First-principles data

[r2SCAN] Cu₂ZnSiTeSe₃(221) surface [Cm]: surface energy = 0.4 J/m2